Formula  Symmetry  System  Theory  Remark  Result
zinc monoxide (ZnO)  -  defect pair of an Al-on-Zn substitution and a Li-on-Zn substitution, charge 0, atom: O with 1 Al at 1.76 Å, 2 Zn at 1.99 Å and 1 Li at 2.10 Å, 1.8 Å from the defect  PBEsol ΔSCF on r2SCAN geometries  such values missed their lab check  O 1s core-electron binding energy shift (ΔCEBE) relative to the pristine lattice 0.09 eV
monoclinic HfO2  P21/c  Si on Hf's site next to interstitial H, charge +1, atom: O with 1 H at 0.99 Å, 3 Hf at 2.18 to 2.31 Å and 1 O at 2.69 Å, 1.0 Å from the defect  PBEsol ΔSCF on r2SCAN geometries  such values missed their lab check  O 1s XPS chemical shift vs. the equivalent site in the defect-free crystal 1.39 eV; ΔEB(O 1s) relative to the perfect-crystal O site average 1.62 eV
α-cristobalite SiO2(101) with 4.9 single silanols per nm²  -  O atom (in C3H9O3Si; bonded to 2 O) of the adsorbed product of the step O-SiMe3* + O3 → O-SiMe2(OOOMe)* (earlier: SiMe3(NMe2) binds at O-H and loses NMe2 as HNMe2), coverage 0.61 per nm²  HSE06 ΔSCF on r2SCAN+rVV10 geometries  not checked against measurements; the product may have lower forms; less sure, as electrons probably drifted into a level that the hole pulls down  core-level O 1s binding-energy shift (relative to O bonded to 2 O in gaseous O3) -6.35 eV
amorphous phase of InGaZnO4 (3 K/ps quench)  -  random atom, defect-free  LAK ΔSCF on r2SCAN geometries  not checked against measurements; a learned potential made the glass  O 1s XPS binding-energy shift from the element's mean in the defect-free film (56-site average) 0.04 eV; O 1s binding energy minus its mean over O atoms in the defect-free film, lowest of 56 sites -0.85 eV; O 1s binding energy minus its mean over O atoms in the defect-free film, highest of 56 sites 0.99 eV; O 1s XPS BE shift variability between sites (1 SD, n = 56) 0.43 eV; chemical shift of the O 1s binding energy with respect to its average in the defect-free film, averaged over the 7 O atoms bound to 2 Ga and 1 Zn 0.29 eV; chemical shift of the O 1s binding energy with respect to its average in the defect-free film, averaged over the 3 O atoms bound to 1 Ga and 2 Zn -0.33 eV
clean (010) face of orthorhombic NiSi (Pnma, shortest axis b)  -  O atom (bonded to N, and to Si of the surface) of intact adsorbed Co(CO)3(NO), coverage 0.89 per nm²  r2SCAN ΔSCF on r2SCAN+rVV10 geometries  not checked against measurements; the thin slab distorts; the surface is metastable, as it has a lower form; partly dissociated, with a bond stretched by over 18%; a bond of the surface opens  ΔBE(O 1s) vs. O bonded to N in Co(CO)3(NO)(g) (adsorbate-free surface work function Φ added) -4.42 eV; initial-state contribution to the O 1s core-level shift relative to O bonded to N in gas-phase Co(CO)3(NO), with the work function of the adsorbate-free surface added -2.18 eV; core-hole screening part of the O 1s CLS relative to O bonded to N in an isolated Co(CO)3(NO) molecule, with the pre-adsorption surface work function added to the binding energy -2.24 eV
amorphous phase of In-Ga-Zn-O with 4:2:3 cation stoichiometry  -  O atom (of a hydroxyl; neighbours In at 2.30 Å (which has 6 O), In at 2.33 Å (5 O), In at 2.33 Å (5 O); H at 0.971 Å; 0.97 Å from the defect) at interstitial H (charge -1; as a hydroxyl; nearest metals Zn at 2.5 Å, In at 2.7 Å, In at 2.7 Å, In at 2.9 Å and Ga at 3.1 Å)  r2SCAN ΔSCF  a learned potential made the glass; it may ionize in a larger cell; metals trap two of the electrons, and in HSE06 such forms are almost never as stable as charge +1; without the cell's charged background, about 0.2 eV higher per unit of positive charge  EB(O 1s) − ⟨EB(O 1s, defect-free film)⟩ 1.03 eV
amorphous phase of In-Ga-Zn-O with 1:1:4 cation stoichiometry  -  O atom (of a hydroxyl; neighbours Ga at 1.90 Å (which has 4 O), Zn at 2.04 Å (4 O); H at 0.981 Å; 0.98 Å from the defect) at interstitial H (charge +1; as a hydroxyl; nearest metals Ga at 2.4 Å, Zn at 2.6 Å, In at 2.6 Å, Ga at 3.1 Å and Ga at 3.5 Å)  LAK ΔSCF on r2SCAN geometries  a learned potential made the glass; without the cell's charged background, about 0.2 eV higher per unit of positive charge  EB(O 1s) − ⟨EB(O 1s, defect-free film)⟩ 2.08 eV
SiO2/Si(001) (model 4)  -  O atom (bonded to 2 Si at 1.63 to 1.64 Å with an angle of 138°; 3.2 Å from the defect's centre; 0.1 Å into the Si from the interface) at a Si dangling bond (backed by three Si, a centre of the Pb family) (charge 0; spin moment 1 μB; 1.3 Å into the Si from the interface) in a stack  HSE06 ΔSCF  atoms' shifts narrowly missed their lab check; one small model of the interface; the mean of any spin-split line  O 1s chemical shift relative to the same atom in the absence of the defect -0.09 eV
amorphous phase of In-Ga-Zn-O with 5:1:6 cation stoichiometry  -  O atom (neighbours In at 2.06 Å (which has 6 O), In at 2.07 Å (5 O), Zn at 2.25 Å (5 O), In at 2.27 Å (6 O)), defect-free, quenched sample 1  LAK ΔSCF on r2SCAN geometries  not checked against measurements; a learned potential made the glass  EB(O 1s) − ⟨EB(O 1s, defect-free film)⟩ -0.49 eV
bare MgO (100) substrate  -  O atom (bonded to Mo, and to Mg of the surface; O-Mo 1.71 Å, O-surface Mg 2.18 Å) of intact adsorbed MoO2Cl2, coverage 0.71 per nm²  r2SCAN ΔSCF on r2SCAN+rVV10 geometries  not checked against measurements; a bond of the surface opens; less sure, as electrons probably drifted into a level that the hole pulls down  O 1s binding energy minus that of O bonded to Mo in gaseous MoO2Cl2 -2.61 eV; screening contribution to the O 1s binding energy shift with respect to O bound to Mo in gaseous MoO2Cl2 -1.29 eV
0.5 ML O(3-fold hollow)/Mo(110)-(2×1)  -  O atom (in OH; bonded to H, and to 3 Mo of the surface; one of 2 alike) of reacted H2O2 (split into 2 × OH (on Mo)), coverage 0.89 per nm²  r2SCAN ΔSCF on r2SCAN+rVV10 geometries  not checked against measurements; other products may be lower  vacuum-referenced O 1s binding-energy shift ΔEb (adsorbate-free work function φ added) from O attached to H and O in gaseous H2O2 -3.67 eV; initial-state part of the O 1s shift (relative to O bonded to H and O in gaseous H2O2, after adding the adsorbate-free surface's work function) 0.52 eV; final-state (screening) part of the O 1s shift (relative to O bonded to H and O in gaseous H2O2, after adding the adsorbate-free surface's work function) -4.19 eV
interface model of orthorhombic Hf0.5Zr0.5O2(100) on a-Al2O3  -  O atom (bonded to 3 Al at 1.76 to 1.98 Å; 2.6 Å from the defect's centre; 2.0 Å into the amorphous Al2O3 from the interface) at interstitial H (charge +1; 1.5 Å into the amorphous Al2O3 from the interface) in a stack  r2SCAN ΔSCF on HSE06 geometries  atoms' shifts narrowly missed their lab check; one small model of the interface; the alloy is an ordered stand-in; includes this model's interface dipole  core-level O 1s binding-energy shift (relative to the mean line inside the orthorhombic Hf0.5Zr0.5O2 without the defect) 0.62 eV
amorphous-phase Ga2O3  -  O atom (of a hydroxyl; neighbours Ga at 1.96 Å (which has 5 O), Ga at 2.12 Å (4 O); H at 0.967 Å; 0.97 Å from the defect) at interstitial H (charge -1; as a hydroxyl; nearest metals Ga at 2.4 Å, Ga at 2.7 Å, Ga at 3.6 Å, Ga at 3.7 Å and Ga at 3.7 Å)  r2SCAN ΔSCF  a learned potential made the glass; metals trap two of the electrons, and in HSE06 such forms are almost never as stable as charge +1; without the cell's charged background, about 0.2 eV higher per unit of positive charge  EB(O 1s) − ⟨EB(O 1s, defect-free film)⟩ 0.09 eV
amorphous In-Zn oxide (In:Zn = 1:1)  -  O atom (neighbours In at 2.15 Å (which has 5 O), In at 2.25 Å (6 O), In at 2.30 Å (5 O), In at 2.44 Å (6 O); 2.31 Å from the defect) at interstitial H (charge -1; as H on metal; nearest metals In at 1.7 Å, In at 1.9 Å, In at 2.7 Å, In at 2.8 Å and In at 3.4 Å)  HSE06 ΔSCF on r2SCAN geometries  not checked against measurements; a learned potential made the glass; usually not the lowest form at this charge; without the cell's charged background, about 0.2 eV higher per unit of positive charge  EB(O 1s) − ⟨EB(O 1s, defect-free film)⟩ -0.18 eV
amorphous phase of In-Ga-Zn-O with 5:1:3 cation stoichiometry  -  O atom (neighbours Zn at 1.92 Å (which has 5 O), Zn at 2.04 Å (4 O), In at 2.17 Å (5 O), In at 2.18 Å (6 O); 2.52 Å from the defect) at interstitial H (charge -1; as H on metal; nearest metals In at 1.9 Å, In at 2.1 Å, Ga at 2.2 Å, Zn at 3.0 Å and Zn at 3.1 Å)  HSE06 ΔSCF on r2SCAN geometries  not checked against measurements; a learned potential made the glass; usually not the lowest form at this charge; without the cell's charged background, about 0.2 eV higher per unit of positive charge  EB(O 1s) − ⟨EB(O 1s, defect-free film)⟩ -0.12 eV
tetragonal rutile tin(IV) oxide  -  Zn-on-Sn substitution, charge -2, atom: O with 2 Sn at 1.99 to 2.01 Å and 1 Zn at 2.11 Å, 2.1 Å from the defect  HSE06 ΔSCF on r2SCAN geometries  such values missed their lab check  O 1s core-electron binding energy shift (ΔCEBE) relative to the pristine lattice -1.54 eV
a-HfO2/a-In3GaZn2O8 stack  -  O atom (bonded to 1 Ga at 1.80 Å, 1 Zn at 1.95 Å and 1 In at 2.14 Å; 3.0 Å from the defect's centre; 1.7 Å into the amorphous In3GaZn2O8 from the interface) at an O vacancy with added F (charge +1; 0.6 Å into the amorphous In3GaZn2O8 from the interface) in a stack  HSE06 ΔSCF  atoms' shifts narrowly missed their lab check; one small model of the interface; includes a wider rearrangement of the stack  ΔEB(O 1s) referenced to the average line position inside the a-In3GaZn2O8 layer without the defect 0.30 eV
amorphous phase of In-Ga-Zn-O with 2:1:2 cation stoichiometry  -  O atom (of a hydroxyl; neighbours Ga at 2.02 Å (which has 5 O), Ga at 2.02 Å (5 O), Zn at 2.29 Å (5 O); H at 0.971 Å; 0.97 Å from the defect) at interstitial H (charge -1; as a hydroxyl; nearest metals Ga at 2.5 Å, Ga at 2.6 Å, Zn at 2.7 Å, Zn at 2.7 Å and Zn at 3.0 Å)  LAK ΔSCF on r2SCAN geometries  a learned potential made the glass; it may ionize in a larger cell; metals trap two of the electrons, and in HSE06 such forms are almost never as stable as charge +1; includes a lasting rearrangement of the glass; without the cell's charged background, about 0.2 eV higher per unit of positive charge  EB(O 1s) − ⟨EB(O 1s, defect-free film)⟩ 1.48 eV
amorphous HfO2 on amorphous InGa3Zn2O8  -  O atom (bonded to 1 Ga at 1.85 Å, 1 Zn at 2.04 Å and 1 In at 2.05 Å; 2.5 Å from the defect's centre; 2.7 Å into the amorphous InGa3Zn2O8 from the interface) at an O vacancy (charge +2; 4.1 Å into the amorphous InGa3Zn2O8 from the interface) in a stack  HSE06 ΔSCF  atoms' shifts narrowly missed their lab check; one small model of the interface; includes a wider rearrangement of the stack; atoms move off their sites  ΔEB(O 1s) referenced to the average line position inside the a-InGa3Zn2O8 layer without the defect 0.59 eV
hydroxylated monoclinic ZrO2(-111) surface (4.5 bridging OH/nm²)  -  O atom (in HO2; bonded to O, and to 2 Zr of the surface; accepting an H bond from O) of reacted H2O2 (split into HO2 (on Zr) and H (on O)), coverage 0.75 per nm²  PBEsol ΔSCF on r2SCAN+rVV10 geometries  not checked against measurements; other products may be lower; less sure, as electrons probably drifted into a level that the hole pulls down  BE(O 1s) − BE(O 1s of O bonded to H and O in gaseous H2O2) -3.98 eV
a-Al2O3/a-InGaZnO4 stack  -  O atom (bonded to 1 Al at 1.80 Å, 1 Ga at 1.83 Å and 1 In at 2.14 Å; 2.6 Å from the defect's centre; 0.4 Å into the amorphous Al2O3 from the interface) at an O vacancy with added F (charge +1; 2.3 Å into the amorphous Al2O3 from the interface) in a stack  HSE06 ΔSCF  atoms' shifts narrowly missed their lab check; one small model of the interface  O 1s chemical shift relative to the same atom in the absence of the defect 0.47 eV
monoclinic HfO2(001) film on an amorphous SiO2 substrate  -  O atom (bonded to 2 Si at 1.69 to 1.70 Å and 1 Hf at 2.32 Å; 6.4 Å from the defect's centre; 0.6 Å into the amorphous SiO2 from the interface) at interstitial H (charge +1; 0.4 Å into the amorphous SiO2 from the interface) in a stack  HSE06 ΔSCF  atoms' shifts narrowly missed their lab check; one small model of the interface; includes this model's interface dipole  O 1s BE shift vs. the mean BE inside defect-free m-HfO2 2.32 eV
elemental silicon (Si)  -  defect pair of N at an interstitial site and O at an interstitial site, charge -1, atom: O with 2 Si at 1.64 to 1.65 Å, part of the defect  r2SCAN ΔSCF  such values missed their lab check; one k-point can split like atoms by about 0.3 eV  ΔEB(O 1s) relative to O_i (q = 0) 0.05 eV; initial-state O 1s binding-energy shift with respect to the O interstitial with charge 0 0.13 eV; O 1s XPS shift due to final-state effects (referenced to interstitial oxygen in the 0 charge state) -0.08 eV
amorphous phase of In-Ga-Zn-O with 4:1:1 cation stoichiometry  -  O atom (neighbours Zn at 1.93 Å (which has 4 O), Zn at 1.94 Å (4 O), In at 2.08 Å (5 O), In at 2.37 Å (6 O)), defect-free, quenched sample 1  LAK ΔSCF on r2SCAN geometries  not checked against measurements; a learned potential made the glass  EB(O 1s) − ⟨EB(O 1s, defect-free film)⟩ 0.17 eV